According to PBEsol on HSE06 geometries, Si on Hf's site next to a vacancy of O in HfO2 [Pca21] (charge -1, spin 1/2, on the O site with 3 Hf at a mean 2.10 Å, about C1 symmetry, nucleus: Si with 2 O at 1.74 to 1.75 Å, part of the defect and with the most spin) (remark: the electron may be partly the host's own; the isotropic part lacks core polarization) has an A_iso(²⁹Si) of -622 MHz and a b(²⁹Si) (A∥ = a + 2b) of -52.3 MHz.
At the r2SCAN+rVV10 level, a Cl atom (in Cl2Nb; bonded to Nb, and to W of the surface; one of 2 alike) of reacted NbCl5 (split into Cl2Nb (on W) and 3 × Cl (on W)) on clean W(110) surface (at a coverage of 0.88/nm²) (remark: other products may be lower) shows a bond length d(Cl-Nb) of 2.39 Å, a d(Cl–W_surf) of 2.59 Å and a z − z(top heavy atom of the adsorbate-free surface) of 2.7 Å.
At the RPBE on rescaled r2SCAN geometries level, a suspended 0.78 nm diameter [110]-oriented nanowire of Sc-Al compound ScAl [Pm-3m] (12-atom Al6Sc6 repeat unit, axial transport at 300 K) (remark: not checked against measurements) shows a ballistic conductance of 1.20 G₀, a ballistic conductance per unit area of 0.188 ×10¹⁵ S/m², an area-normalized ballistic conductance relative to bulk of 0.485, an electrical conductivity normalized to the bulk value for the same constant relaxation time of 0.231 and a majority-spin fraction of the ballistic conductance of 53 %.
At the binary-encounter-Bethe (BEB) theory on G0W0 levels//ωB97X-D3(BJ) level, gaseous Si(CF3)Cl (name: chloro(trifluoromethyl)silicon) (remark: not checked against measurements) shows a rate coefficient for ionization by electron impact (Maxwell–Boltzmann distribution, k_BT_e = 2 eV) of 1.6e-16 m³/s, a rate coefficient for ionization by electron impact (Maxwell–Boltzmann distribution, k_BT_e = 3 eV) of 1.5e-15 m³/s, a rate coefficient for ionization by electron impact (Maxwell–Boltzmann distribution, k_BT_e = 5 eV) of 1.1e-14 m³/s and a rate coefficient for ionization by electron impact (Maxwell–Boltzmann distribution, k_BT_e = 10 eV) of 6.5e-14 m³/s.
According to HSE, the F–Zn complex (FO–ZnSn) in rutile tin(IV) oxide (most stable geometry for each charge state) (remark: not checked against measurements) has an algebraically smallest eigenvalue of Pij, the elastic dipole tensor, in the -1 charge state with EF at the valence-band edge (positive if the crystal expands) of 0.2 eV, an intermediate principal value of the elastic dipole tensor (positive = expansive) for charge state -1, Fermi level at the VBM of 1.5 eV and a most positive principal value of the elastic dipole tensor for charge state -1, Fermi level pinned at the VBM (positive for an expansive defect) of 5.6 eV.
According to LAK on r2SCAN geometries, a Zn atom (bonded to 4 O; 3.87 Å from the defect) at an O vacancy holding one H (charge -1; as H on metal; the missing O was bonded to 1 In and 3 Zn; nearest metals Zn at 1.7 Å, Zn at 1.9 Å, Zn at 2.0 Å, In at 2.4 Å and Zn at 3.6 Å) in amorphous In-Ga-Zn oxide (In:Ga:Zn = 1:1:4) (remark: such values missed their lab check; a learned potential made the glass; it may ionize in a larger cell; metals trap two of the electrons, and in HSE06 such forms are almost never as stable as charge +1; includes a lasting rearrangement of the glass) has a ⁶⁷Zn NQCC (C_Q) of -25.1 MHz.
At the binary-encounter-Bethe (BEB) theory on G0W0 levels//ωB97X-D3(BJ) level, gaseous IrHF (name: fluorohydridoiridium) (remark: not checked against measurements; a ground state's spin is unsure) shows a total electron ionization cross section at 10 eV of 0.0842 Å², a total electron ionization cross section at 12 eV of 0.685 Å², a total electron ionization cross section at 15 eV of 1.74 Å², a total electron ionization cross section at 20 eV of 3.68 Å², a total electron ionization cross section at 30 eV of 6.12 Å² and a total electron ionization cross section at 50 eV of 8.05 Å².
According to PBEsol on r2SCAN+rVV10 geometries, a free-standing (001) film of 6 cation layers cut from antipolar orthorhombic (Pbca) ZrO2 (indexed on a 10.1 × 5.3 × 5.1 Å cell, bare, doped with 2 N for O and 1 O vacancy per 53 Å² cell, dopants in the second cation layer) (remark: not checked against measurements; includes a lasting rearrangement of the host; includes a move of the O vacancy to the surface) has a N solution energy E_sol (NH3 as source, H2O as by-product) of 2.332 eV per N and a doping-induced change in the vacuum level difference (dopant-side surface minus opposite surface) of 0.66 eV.
At the r2SCAN ΔSCF on r2SCAN+rVV10 geometries level, a surface Ta atom (bonded to 10 Ta, and to 2 C and W of the adsorbate; level with the adsorbate-free surface's top heavy atom; one of 2 alike) beside the adsorbed product of the step W(CO)5* → W(CO)4* + CO* (earlier: W(CO)6 dissociates at its bond to CO) on bare Ta(110) (coverage 0.81 per nm²) (remark: its lab check passed, but had no case like this; the product may have lower forms) shows a Ta 4f7/2 core-level binding energy (CLBE, Fermi-level reference, aligned to one measured peak) of 22.06 eV, a tantalum 4f7/2 core-electron binding energy shift (ΔCEBE) from the same level in the substrate of 0.49 eV, an initial-state contribution to the substrate-referenced tantalum 4f7/2 binding-energy shift of 0.33 eV and a Ta 4f7/2 XPS shift due to final-state effects, measured from the substrate's own peak of 0.16 eV.
According to r2SCAN ΔSCF on HSE06 geometries, a Ga atom (bonded to 4 O at 1.85 to 1.93 Å; 2.3 Å from the defect's centre; 1.1 Å into the amorphous InGa3Zn2O8 from the interface) at an O vacancy with added 2 H (charge +4; 0.4 Å into the amorphous Al2O3 from the interface) in a stack of amorphous Al2O3 on amorphous InGa3Zn2O8 (remark: atoms' shifts narrowly missed their lab check; one small model of the interface; includes a wider rearrangement of the stack; an unsure alignment; the passivant doesn't stay bonded at the defect) has a Ga 2p core-level shift with respect to the mean binding energy in the interior of a-InGa3Zn2O8 without the defect of 1.08 eV.
At the GGA-PBEsol level, a single Cr adatom at a triangular-microfacet step edge (B step) on the (111) face of Rh shows a first-neighbour Rh distance at the step foot of 2.40 Å, a q_Bader at the step foot of 0.76 e and an absolute Hirshfeld spin magnetic moment at the base of the step of 3.02 Bohr magnetons.
According to B3LYP-D4/C-PCM, IM3 in the aqueous-phase reaction of OH⁻ with the Si-Ge bond of SiF3-Ge(GeH3)3 (SiGe cluster model) (3 further explicit waters, etchant at 1 mol/L, associative path; at this point: with the bond broken and a new group on the center) has a length of the Si–Ge bond to the leaving group of 4.713 Å.